DFT results

lanthanum copper beryllium carbide (LaCu2Be2C) (I4/mmm) by r²SCAN -> shear modulus 41 GPa, Young's modulus 108 GPa
HgZnGeS4 (I-4), (001) surface by r²SCAN -> surface energy 0.48 J/m2
lithium aluminum germanide (LiAlGe6) (P-1), temperature: 900, bands: hse06, carriers: holes, doping: 19 by AMSET without the carriers' screening of phonons (r2SCAN's bands fitted to HSE06's, with spin-orbit coupling) -> share of polar phonons in the pure crystal's scattering of holes at 900 K 64 %, rate at which polar phonons scatter holes in the pure crystal at 900 K 6.1 per ps, conductivity with 10¹⁹ holes per cm³ at 900 K by AMSET 536 S/cm, Seebeck coefficient with 10¹⁹ holes per cm³ at 900 K by AMSET 359 μV/K
Sn3Te2Se (Pnma) by r2SCAN+rVV10 -> Young's modulus 40 GPa
intermetallic ScAgSn (F-43m) by SCAN -> formation energy -0.58 eV/atom
hexagonal Bi2Ge2Te5 by r²SCAN -> electron-phonon coupling λ with 0.1 electrons per atom in r2SCAN 1.21, logarithmic mean energy of the phonons that couple with 0.1 electrons per atom in r2SCAN 5.6 meV, superconducting temperature by anisotropic theory with 0.1 electrons per atom in r2SCAN 6.8 K, superconducting temperature with 0.1 electrons per atom in r2SCAN 6.6 K
Na4Ca(CN2)3 (Im-3m) by r²SCAN -> density 2.25 g/cm³, energy above competing phases -22 meV/atom, cohesive energy 4.87 eV/atom
MgIrSbS3 (P21) by HSE06, on the structure from r2SCAN+rVV10 -> electronic permittivity in HSE06 10.12
thallium gallium aluminum sulfide (TlGaAl2S5) (Pna2_1) by HSE06 -> calculated least direct gap 3.73 eV
sodium phosphide (Na3P) (Pmmn), temperature: 600, bands: hse06, doping: 21 by Boltzmann transport at a constant relaxation time (r2SCAN's bands fitted to HSE06's, with spin-orbit coupling) -> peak power factor with holes at 600 K for 10 fs 70.4 μW/(cm K²), peak power factor with holes at 600 K for 10 fs along the best axis 83.0 μW/(cm K²), ratio of the best axis's peak power factor with holes at 600 K to the worst axis's at that doping 1.5
copper tantalum oxide (CuTa2O6) (Pbcn), temperature: 300 by r2SCAN+U -> share of the heat-carrying phonons' scattering that is by four-phonon collisions at 300 K by the Boltzmann equation in r2SCAN+U 6.1 %, free path beyond which half of the heat is carried at 300 K by the Boltzmann equation in r2SCAN+U 31.1 nm
lithium beryllium aluminum sulfide (LiBe2AlS4) (Pc), temperature: 300, grain: 20 by r²SCAN -> lattice thermal conductivity in its best direction at 300 K by the Boltzmann equation in r2SCAN 29.18 W/(m K), mean lattice thermal conductivity with one isotope of each element at 300 K by the Boltzmann equation in r2SCAN 27.62 W/(m K), share of the heat-carrying phonons' scattering that is by four-phonon collisions at 300 K by the Boltzmann equation in r2SCAN 5.6 %, free path beyond which half of the heat is carried at 300 K by the Boltzmann equation in r2SCAN 165.4 nm, lattice thermal conductivity along a at 300 K by the Boltzmann equation in r2SCAN 29.06 W/(m K), lattice thermal conductivity along b at 300 K by the Boltzmann equation in r2SCAN 25.19 W/(m K)
BaSr2CaSnSeS4 (Cmc2_1) by r2SCAN+rVV10 -> formation energy -2.01 eV/atom
K2GeO3 (Cmc2_1) by r2SCAN0 -> net magnetic moment 0.00 μB/atom
intermetallic Fe7Sn (Im-3m), (211)-oriented surface by r²SCAN -> surface energy 1.95 J/m2
NaBa3Pd3Si20 (Pm-3n) by r2SCAN, with independent particles -> film's extinction coefficient k at 365 nm 2.48, film's refractive index n at 365 nm 3.15